First-principles data

| crystal | method | result |
|---|---|---|
| film of delafossite PtCoO2 (0001) on trigonal SiO2 (01-11) | r2SCAN+rVV10 | smallest cross-interface atomic separation 1.96 Å; interfacial dipole 0.495 eV |
| film of cubic ZrIr3 (110) on cubic SrTiO3 (100), lattice match 4 | r2SCAN+rVV10 | smallest cross-interface atomic separation 2.04 Å; interfacial dipole 0.410 eV |
| film of tetragonal BaTiO3 (100) on monoclinic Gd3BiO3 (100) | r2SCAN+rVV10 | smallest cross-interface atomic separation 1.94 Å |
| film of hexagonal C (0001) on tetragonal AgAuF4 (101) | r2SCAN+rVV10 | smallest cross-interface atomic separation 3.01 Å; interfacial dipole -2.39 eV |
| film of TaN (10-10) (P-62m) on tetragonal AlGaAs2 (112) [zincblende (110)] | r2SCAN+rVV10 | smallest cross-interface atomic separation 1.89 Å; interfacial dipole 0.149 eV |
| Cmcm BaPd(010) on P-4m2 InGaAs2(100) [zincblende (110)] | r2SCAN+rVV10 | smallest cross-interface atomic separation 2.43 Å; interfacial dipole -2.17 eV |
| film of hexagonal TaB2 (0001) on hexagonal CdS (10-10) | r2SCAN+rVV10 | smallest cross-interface atomic separation 2.46 Å; interfacial dipole -0.0855 eV |
| film of cubic RuSe2 (100) on spinel ZnCr2O4 (100) | r2SCAN+rVV10 | smallest cross-interface atomic separation 2.07 Å; interfacial dipole -1.23 eV |